With r2SCAN on PBEsol geometries, we obtain for randomly placed interstitial N atoms in Ru (P63/mmc) (3.1 per 100 lattice sites) a density of states at the Fermi level of 0.79 states/(eV atom).

Calculations on lone iridium atom on a free-standing one-layer 1H-WSe₂ membrane with a small pore of two neighbouring missing Se columns with HSE06+rVV10 on r2SCAN+rVV10 geometries (remark: the same calculation in r2SCAN+rVV10 missed its lab check; the top is a crossing of two electronic states) yield a relative energy of the permeation transition state (reference: isolated atom) of -6.15 eV and a transition-state energy for passing through the sheet, relative to an adatom on the pristine sheet of -3.64 eV.

With transition-state theory on optB88-vdW//r2SCAN+rVV10, we obtain for the reaction SiH3Me → SiH2Me* + H* (SiH3Me = methylsilane) on bare Si(100), with buckled dimers (p(2×2)) (1.18 nm² cell, gas at 10 Pa) (remark: r2SCAN+rVV10 missed its lab check on sticking probabilities; a lower path may exist) an Arrhenius activation energy for reaction from the adsorbed state (250 °C) of 0.39 eV, a log10 of the rate constant from the adsorbed state in s⁻¹ at 250 °C of 8.5, a log10 of the back-reaction rate constant in s⁻¹ at 250 °C of -6.5 and a log10 of the probability of reaction per gas-surface collision at 250 °C of -2.1.

With HSE06 on r2SCAN geometries, we obtain for an In atom (neighbours O at 2.07, 2.10, 2.14 and 2.18 Å; nearest metal Ga at 2.90 Å; 3.94 Å from the defect) with the most spin in its sphere at an O vacancy holding one H (charge 0; as H on metal; the missing O was bonded to 1 In and 2 Ga; nearest metals Ga at 1.8 Å, In at 2.1 Å, Ga at 2.7 Å, Ga at 3.5 Å and Ga at 3.6 Å) in amorphous In-Ga-O with In:Ga = 1:5 (remark: a learned potential made the glass; it may ionize in a larger cell; this form is never the stable one in HSE06) a local s spin magnetization inside the PAW sphere of 0.195 electrons, a spin-up minus spin-down p occupancy of the atom's PAW sphere of 0.055 electrons and a d spin density integrated over the atom's PAW sphere of 0.006 electrons.

Calculations on one Cl2 molecule in hydrogenated amorphous silicon carbide (a-SiC:H, 42 at.% H, Si₄₀C₄₄H₆₀ cell) (most stable location in one simulation box, center-to-nearest-atom distance in undisturbed glass: 2.26 Å, shortest contact: Cl···H 2.22 Å) with rev-vdW-DF2 on r2SCAN+rVV10 geometries (remark: not checked against measurements; the glass is a bond-switching model; for the intact gas, which may also react with the glass) yield a dissolution energy (referenced to the free gas, negative if favorable) of 0.42 eV.

Calculations on N on Si's site in zinc-blende SiGe (F-43m) (an ordered alloy, charge 0, spin 1/2, about Td symmetry, nucleus: Si with 4 Ge at 2.39 to 2.44 Å, 2.44 Å from the atom with the most spin, mean of 12 alike) with DD-PBE0 on HSE06 geometries yield a spin-up minus spin-down electron count in the atom's Voronoi cell of 0.016 electrons.

Calculations on a magnesium substitutional on hafnium in baddeleyite-type HfO₂ with DD-RSH-CAM (remark: this charge state isn't settled) yield a nearest-neighbour distance d_NN of Mg (neighbour: O), charge -2 of 2.03 Å and a Mg off-site displacement, q = -2 of 0.09 Å.

Calculations on an O atom (neighbours Ga at 1.89 Å (which has 4 O), In at 2.07 Å (4 O), In at 2.13 Å (5 O); 2.08 Å from the defect) at an O vacancy holding one H (charge +1; as H on metal; the missing O was bonded to 3 In and 1 Ga; nearest metals In at 2.1 Å, Ga at 2.1 Å, In at 2.4 Å, In at 2.6 Å and In at 3.3 Å) in amorphous In-Ga-O with In:Ga = 2:1 with LAK on r2SCAN geometries (remark: such values missed their lab check; a learned potential made the glass) yield a C_Q (e²qQ/h) of ¹⁷O of 4.81 MHz and an asymmetry parameter η of the electric field gradient tensor of 0.84.

With DFT (PBEsol), we obtain for wurtzite Al₀.₆₇Sc₀.₃₃N with Be on 4.17% of the cation sites and O on 4.17% of the anion sites (fully relaxed Al₃₀Sc₁₆Be₂N₄₆O₂ supercell, one special quasi-random structure) (remark: the same calculation in HSE06 missed its lab check) a theoretical bandgap (counting any defect levels) of 3.15 eV.

Calculations on a Ga atom (neighbours O at 1.84, 1.90 and 1.91 Å; H at 1.53 Å; nearest metal Ga at 2.87 Å; 1.53 Å from the defect) at an O vacancy holding one H (charge -1; as H on metal; the missing O was bonded to 1 In, 2 Ga and 1 Zn; nearest metals Zn at 1.5 Å, Ga at 1.8 Å, Ga at 2.1 Å, Zn at 2.6 Å and In at 3.6 Å) in amorphous In-Ga-Zn oxide (In:Ga:Zn = 2:3:1) with DFT (r2SCAN) (remark: not checked against measurements; a learned potential made the glass; metals trap two of the electrons, and in HSE06 such forms are almost never as stable as charge +1; without the cell's charged background, about 0.2 eV higher per unit of positive charge; with the core hole its sign may differ) yield an initial-state chemical shift of the Ga 1s binding energy from its mean in the defect-free film of 0.17 eV and an initial-state contribution to the Ga 1s binding energy shift, referenced to the same atom with no defect present of 0.14 eV.

With HSE06-D3(BJ)//r2SCAN+rVV10, we obtain for the reaction La(Me2amd)3* → La vacancy + La(Me2amd)3(g) (Me2amd = N,N'-dimethylacetamidinate) at a top La atom (originally bonded to 9 F) on (0001) LaF₃ (1.33 nm² slab cell) (remark: not checked against measurements; a state may be metastable; crowded by its periodic images) a desorption energy (E_des) of the etch product of 4.05 eV.

With ωB97M-V/C-PCM//B3LYP-D4, we obtain for the aqueous cleavage of the Si-Si bond of SiH2-SiH2 in the ring SiH2(SiH2)4 (a cluster model of amorphous silicon) by F⁻ (extra explicit waters: 3, etchant: 1 M, mechanism: associative) (remark: this method missed its lab check; no saddle was found, so a constrained structure stands in for it; in ωB97M-V/SMD it lies below a neighboring minimum, so is no barrier from that side) a ΔG‡ of TS2 (Si–Si scission, 25 °C) measured from the separated reactants of 64.8 kJ/mol and a TS3 free energy referenced to the free reactants (Si-O bond making, 25 °C) of 64.0 kJ/mol.

With r2SCAN on HSE06 geometries, we obtain for nitrogen in an interstitial position in zinc-blende GaAs (F-43m) (charge 0, spin 1/2, about C2v symmetry, nucleus: As with 4 Ga at 2.47 to 2.56 Å, 3.88 Å from the atom with the most spin, mean of 2 alike) (remark: the isotropic part lacks core polarization; in a test radical the isotropic part was over 25% off the all-electron value) a ⁷⁵As isotropic hfcc of 37.9 MHz and a ⁷⁵As anisotropic hyperfine constant b (A∥ = a + 2b) of 1.89 MHz.

Calculations on Ru/Si-terminated RuSi(110) (CsCl structure) with one Si atom at a depth of 4.2 Å replaced by Al with r2SCAN+rVV10 on rescaled rev-vdW-DF2 geometries (remark: the same calculation in rev-vdW-DF2 missed its lab check on pure metals) yield a substitutional formation energy E_form (Al supplied by solid aluminum, Si removed to solid silicon) of -0.59 eV.

With optB86b-vdW on r2SCAN geometries, we obtain for Pt dissolved in NiAl (Pm-3m) (rich conditions defined by equilibrium with the elemental solids or by vacancy formation energies falling to zero, other intermetallic or compound phases disregarded) (remark: the same calculation in r2SCAN missed its lab check; this route is in doubt) a Ni-rich equilibrium activation enthalpy of diffusion via V_Al, with its most stable site as the zero of energy of 2.59 eV and an equilibrium activation energy for diffusion by the Al vacancy mechanism, relative to its most stable site (Al-rich limit) of 5.62 eV.

Calculations on the Cl_O substitution in the TaN(001)/amorphous Al₂O₃/TaN(001) sandwich containing 4.8 extra O per nm² (site coordinated to 2 Al and 1 Ta, 2.0 Å from the electrode's surface plane at interface 1, 8.0×10¹³ cm⁻²) with LAK (remark: one site in one model) yield a Bader charge transfer from defect to electrode, in electrons gained by the electrode of 0.46 and a Bader charge of the Cl atom of -0.83 e.